{"compound": "Bi2Sb2Te3(10-17)", "space_group": "R-3m", "method": "r2SCAN+rVV10", "surface energy σ [J m⁻²]": 0.42}
{"compound": "Cu2Sr3O4", "space_group": "R-3m", "method": "r2SCAN", "net magnetization [Bohr magnetons per atom]": 0.00}
{"compound": "V4Sb5", "space_group": "Pmma", "method": "r2SCAN+rVV10", "formation energy per atom [eV/atom]": -0.19}
{"compound": "Ti2Hf2ScAuBa6O18", "space_group": "P3m1", "method": "r2SCAN", "cell volume per atom [Å³/atom]": 14.2}